UO2Br (space group Cmcm)
functional: r²SCAN+rVV10 shifted to the HSE06 gap
photon energy hν at the 1 per micron onset of direct absorption: 3.22 eV
theoretical absorption onset energy minus bandgap: 0.25 eV
photon energy hν at the 10 per micron onset of direct absorption: 4.09 eV
α at 589 nm (direct transitions only): 0.00 per μm
ideal PCE at 0.5 μm absorber thickness (direct transitions only): 3.2 %

HfTa5C5 (space group C2/m)
functional: r²SCAN
Hf 5d partial density of states at the Fermi level per eV per Hf atom: 0.17
Ta 5d partial density of states at the Fermi level per eV per Ta atom: 0.45
C 2p partial density of states at the Fermi level per eV per C atom: 0.11

PdPt2Sb2 (space group R-3m)
functional: r²SCAN
heat of formation: -0.42 eV atom⁻¹

BaSr2IrO6 (space group P21/c)
functional: HSE06
theoretical direct gap Eg^dir: 2.23 eV

Co2V2O5(SeO3)2 (space group P21/m)
functional: r²SCAN+U
mean Co Bader volume: 9.3 Å^3
mean V Bader volume: 7.4 Å^3
mean Se Bader volume: 14.8 Å^3
mean O Bader volume: 14.4 Å^3

Ni3CrSe2S2 (space group Cmm2)
functional: r²SCAN
elastic modulus c44: 13.2 GPa
elastic modulus c55: 14.3 GPa
elastic modulus c66: 36.6 GPa

RbK(BF4)2 (space group R-3m)
functional: r²SCAN
heat of formation: -3.25 eV atom⁻¹

Y4ZnS3 (space group I4/mmm)
functional: r²SCAN
Y 4d partial density of states at the Fermi level per eV per Y atom: 0.44
Zn 3d partial density of states at the Fermi level per eV per Zn atom: 0.009
S 3p partial density of states at the Fermi level per eV per S atom: 0.046

LaRh2Ga2 (space group P4/nmm)
functional: r²SCAN
reflectance at 450 nm: 54 %
reflectance at 550 nm: 57 %
reflectance at 633 nm: 52 %
reflectance at 650 nm: 52 %

Ba4CeS6 (space group R-3c)
functional: r²SCAN+rVV10
theoretical band-gap energy: 1.48 eV

Mg2FePt5 (space group Pbam)
functional: r²SCAN
DOS at EF with SOC: 0.52 per eV per atom
atomisation energy per atom including spin-orbit effects: 4.81 eV atom⁻¹

GdLu(PO4)2 (space group I-4m2)
functional: r²SCAN
volume: 11.9 Å³/atom

Mg2PtZn (space group Pmmn)
functional: r²SCAN
number of electrons in occupied 5d states per Pt atom: 9.4
centroid of the occupied Pt 5d PDOS (EF = 0): -3.46 eV
number of electrons in occupied 3d states per Zn atom: 10
centroid of the occupied Zn 3d PDOS (EF = 0): -7.71 eV

BaPd2Si (space group Pnma)
functional: r²SCAN
bandwidth of hyperbolic dispersion: 0.00 eV
average imaginary part of the interband relative permittivity (800–2500 nm): 23

AgZn2InTe4 (space group I-42m)
functional: r²SCAN+rVV10 shifted to the HSE06 gap
theoretical absorption onset energy minus bandgap: 0.06 eV
photon energy hν at the 10 per micron onset of direct absorption: 2.52 eV
α at 589 nm (direct transitions only): 4.8 per μm
ideal PCE at 0.5 μm absorber thickness (direct transitions only): 29.0 %

Li4Y3US8 (space group R-3m)
functional: HSE06
theoretical band-gap energy: 0.59 eV

LaScAu4 (space group P4/mmm)
functional: r²SCAN
remark: metallic, and in good metals electrons carry most of the heat
ratio of bulk to shear moduli (K/G): 3.10
longitudinal elastic wave velocity (vl): 3.38 km/s
transverse speed of sound: 1.61 km/s
average speed of sound: 1.81 km/s
Debye temperature: 195 K
minimum phonon thermal conductivity: 0.48 W/m·K

C2H10BGa (space group P212121)
functional: r²SCAN+rVV10
c-axis hole effective mass: 15 m_0
mh* (∥ a): 19 m_0
m*h,b: 31 m_0

SnRuS (space group P21/c)
functional: r²SCAN
ε″ (interband, 3 eV): 15
ε″ (interband, 5 eV): 10

SbSCl (space group Pnma)
functional: r²SCAN+rVV10 shifted to the HSE06 gap
refractive index at 589 nm for light polarized along a: 2.67
refractive index along the b axis at 589 nm: 3.12
c-axis refractive index at 589 nm: 2.96

Hf4GaN2 (space group Cmcm)
functional: r²SCAN
mean Hf Bader volume: 14.3 Å^3
mean Ga Bader volume: 22.5 Å^3
mean N Bader volume: 12.4 Å^3

Ni7As2Te (space group I4/mmm)
functional: r²SCAN
bandwidth of hyperbolic dispersion: 0.00 eV
average imaginary part of the interband relative permittivity (800–2500 nm): 36

ordered Mg0.5Cd0.5S (space group I-42d)
functional: r²SCAN
density of states effective mass for electrons: 0.25 m_0
electron effective density of states (Nc) at 300 K: 3.1e+18 cm^-3
energy separation between the two lowest conduction bands: 1.33 eV
hole eff. mass: 1.3 m_0
valence-band density-of-states effective mass: 2.4 m_0
valence band effective density of states Nv at 300 K: 9.4e+19 cm^-3

Sr3Rh2Pd2Sb4 (space group P-3m1)
functional: r²SCAN+rVV10
real permittivity ε′ at 633 nm: -1.8
optical dielectric constant (imaginary part, 633 nm): 12

Zn2SnCl6 (space group C2/c)
functional: r²SCAN+rVV10
number of electrons in occupied 3d states per Zn atom: 10
occupied Zn 3d band centre relative to the VBM: -6.05 eV
number of electrons in occupied 5s states per Sn atom: 1.9
occupied Sn 5s band centre relative to the VBM: -4.40 eV
number of electrons in occupied 5p states per Sn atom: 1.3
number of electrons in occupied 3p states per Cl atom: 5.6

Cs2HgSeBr6 (space group I4/mmm)
functional: r²SCAN+rVV10
Vzz(Cs): -0.089 ×10²¹ V/m²
EFG asymmetry (Cs): 0.00
magnitude of e²qQ/h at the Cs site: 0.0074 MHz
highest-frequency Cs NQR line: 0.0016 MHz
Vzz(Se): -92.5 ×10²¹ V/m²
EFG asymmetry (Se): 0.00

δ-TiH2 (space group Fm-3m)
functional: r²SCAN
unscreened intraband plasma energy: 3.06 eV
lowest plasmon energy: 12.56 eV
plasmonic quality factor −ε1/ε2 at 633 nm: 0.15
absorptance averaged over the solar spectrum in the opaque limit: 44 %
T_vis of a 10 nm film: 28 %
average imaginary part of the interband relative permittivity (800–2500 nm): 33

CaLaY2In4 (space group R-3m)
functional: r²SCAN
absorption cross section per unit volume of a small sphere in water from 400 to 700 nm: 16 μm²/μm³
absorption cross section per unit volume of a small sphere in water from 700 to 1350 nm: 4.6 μm²/μm³

AgAl2O(BO3)2 (space group C2)
functional: r²SCAN
Vzz(Ag): -16.3 ×10²¹ V/m²
EFG asymmetry (Ag): 0.28
Vzz(Al): -3.05 ×10²¹ V/m²
EFG asymmetry (Al): 0.26
magnitude of e²qQ/h at the Al site: 10.8 MHz
highest-frequency Al NQR line: 3.20 MHz

RbPb2IO6 (space group P21/c)
functional: HSE06
theoretical band-gap energy: 3.78 eV

Mg8Rh2Ag (space group C2/m)
functional: r²SCAN
number of electrons in occupied 4d states per Rh atom: 9.0
centroid of the occupied Rh 4d PDOS (EF = 0): -2.11 eV
number of electrons in occupied 4d states per Ag atom: 9.9
centroid of the occupied Ag 4d PDOS (EF = 0): -5.25 eV

C18H15ISn (space group P-1)
functional: r²SCAN+rVV10
number of electrons in occupied 5p states per I atom: 5.3
occupied I 5p band centre relative to the VBM: -0.73 eV